Calculated properties

Compound	Symmetry	Case	Theory	Remark	Result
ZrTiS2Se2	P3m1	Cl substituting for Se (next to 3 Zr), under -3% of biaxial strain in the (0001) plane, 1 in 8	LDA	-	theoretical occupied-unoccupied gap 0.000 eV
tetragonal BVS$_4$	I$\bar{4}$	-	PBEsol	doubtful	directionally averaged hole effective mass (harmonic mean) 1.204 m_0
cubic Fe (iron)	Fm$\bar{3}$m	(111) slab, 7.9 Å thick layer	PBEsol	doubtful	electronic DOS in a window of about ±0.2 eV centered on the Fermi energy 2.331 states/eV per atom
trigonal Mo$_2$S$_2$SeTe	P3m1	point defect V$_{Se}$ (q = 0), 24-atom supercell	rev-vdW-DF2	doubtful	net spin magnetic moment per cell 0.121 μ_B; maximum site-projected spin moment 0.037 μ_B
Fe2Co2PtNi	Amm2	(010) surface, 3.6 Å film	MACE-MPA-0 (machine-learned potential)	-	E$_{surf}$ 2.10 J m-2
monoclinic In$_3$Sb$_3$SeTe$_5$S$_3$	Cm	-	MACE-MPA-0+D3(BJ) (machine-learned potential)	-	bulk elastic modulus 31 GPa
MgCr2O4	I41/amd	neutral Mg vacancy, 28-atom cell	PBEsol	-	mean outward NN displacement Δr around the defect 0.082 Å; maximum host-atom displacement 0.083 Å
monoclinic Mo$_2$WS$_6$	Cm	-	PBE+D3(BJ)	doubtful	average ε$_∞$ 12.63; static refractive index n(0) averaged over directions 3.554
L12 Ni$_3$Fe	Pm$\bar{3}$m	(111) slab, 4.1 Å thick layer	EAM (force field)	-	E$_{surf}$ 1.74 J m-2
Si2CGe	P3m1	P substituting for C (site 1 of 2), 1 in 8	PBE	-	electronic DOS in a window of about ±0.4 eV centered on the Fermi energy 0.178 states/eV per atom
AlNbO4	Pnc2	(010) surface, 9.2 Å film	PBEsol	-	mean distance to the closest neighbouring atom 1.840 Å; slab thickness d between the centres of the outermost atoms 8.916 Å; shortest interatomic distance d$_{min}$ 1.783 Å
D0a TaNi$_3$	-	(100) slab, 8.5 Å thick layer	optB88-vdW	-	work function 4.96 eV
tetragonal IrPd$_2$NiGe$_2$	P4/nmm	-	PBEsol	-	cell parameter a 3.716 Å; unit cell dimension c 12.51 Å; density ρ 11.71 g/cc; mean distance to the closest neighbouring atom 2.418 Å; shortest interatomic distance d$_{min}$ 2.363 Å
monoclinic Zr$_4$NbN$_5$	C2/m	point defect O$_{N}$ (next to 6 Zr), 6.67% O doping	r2SCAN	-	cell parameter a 10.71 Å; unit-cell parameter b 3.221 Å; unit cell dimension c 7.896 Å; average distance from the dopant site to its 6 nearest neighbors 2.381 Å; volumetric strain based on volume per atom 0.222 %
3C-silicon carbide	F$\bar{4}$3m	-	PET-OMat-S (machine-learned potential)	-	enthalpy of mixing ΔH$_{mix}$ with respect to pure Fd$\bar{3}$m carbon and Fd$\bar{3}$m silicon -265.2 meV atom⁻¹
triclinic ordered InP$_{0.75}$As$_{0.25}$	P1	point defect Pb$_{In}$ (site 1 of 4), 1 out of 16	PBE+rVV10L	doubtful: it includes the strain energy of another functional's geometry	ΔE$_{sub}$ 1.27 eV
orthorhombic Sn$_2$Pb$_2$SSe$_2$Te	Pmmm	-	PET-OMat-S (machine-learned potential)	doubtful: the cell and its end members may not have kept one structure	energy relative to the composition-weighted average of Pb$_4$SSe$_2$Te and Sn$_4$SSe$_2$Te in their Pmmm forms 7.385 meV atom⁻¹
SnGeS2	P21/m	sheet, 2 layers	LDA	-	electron band mass 0.24 m_0
orthorhombic PbSrHfTiO$_6$	Pmm2	point defect F$_{O}$ (next to 2 Hf), 8.33% F doping	PBEsol	-	cell parameter a 5.622 Å; unit-cell parameter b 5.712 Å; volumetric strain based on volume per atom 2.006 %
c-silicon	-	(110) slab, H-capped slab of thickness 3.8 Å	HSE06	-	electron affinity 2.67 eV
tetragonal SrHfBi$_4$Sb$_2$	P$\bar{4}$m2	-	PBEsol	-	average volume per atom 28.2 A^3/atom
gamma′-Ni$_3$Ga	-	-	PBE	-	electronic DOS in a window of about ±0.4 eV centered on the Fermi energy 0.924 states/eV per atom; spin polarisation in the vicinity of the Fermi level -33.73 %; maximum site-projected spin moment 0.282 μ_B
hexagonal ZrCl$_3$ (zirconium trichloride)	P6$_3$/mcm	point defect Hf$_{Zr}$, 25% Hf doping	r²SCAN+D3(BJ)	-	cell parameter a 6.334 Å; unit cell dimension c 5.993 Å; average distance from the dopant site to its 6 nearest neighbors 2.500 Å; volumetric strain based on volume per atom -0.570 %
monoclinic Sc$_2$AlN$_3$	P2/m	point defect Al$_{Sc}$ (q = 0) (site 2 of 3), 24-atom supercell	PBE	-	mean outward NN displacement Δr around the defect -0.067 Å; maximum host-atom displacement 0.082 Å